Simulation summary

- TbAl2Ge2 [P-3m1]: r²SCAN ΔHf -0.50 eV per atom
- cotunnite-type strontium chloride [Pnma], gap: HSE06, wavelength: 589, thickness: 500: an independent-particle absorption spectrum (r2SCAN+rVV10, shifted to HSE06's gap) calculated absorption onset offset E_onset − Eg 0.39 eV, variation of the optical absorption onset with polarisation 0.04 eV, α(589 nm) 0.00 per μm, theoretical maximum solar cell efficiency for a film 500 nm thick 0.0 %, real refractive index (589 nm) 1.79, birefringence at a wavelength of 589 nm 0.007; vs observed: SrCl2 (Fm-3m): refractive index 1.6
- bromine chloride [Cmcm]: HSE06 calculated bandgap energy 2.98 eV
- Li9Y [R-3m]: PBEsol atomic volume 22.2 Å³/atom
- TcRh2H2 [I4/mmm]: r²SCAN calculated bandgap energy 0.00 eV
- La3ZrBi2Sb3 [P63/mcm]: r2SCAN+rVV10 net magnetization 0.00 μB/atom
- Ir4CuB2 [Immm]: r²SCAN density ρ 17.00 g/cm³, energy relative to competing phases 60 meV/atom, energy of cohesion 6.51 eV per atom, total DOS at the Fermi energy 0.56 per eV per atom
- Cs2Pd5Se6 [R-3m]: r²SCAN net magnetization 0.00 μB/atom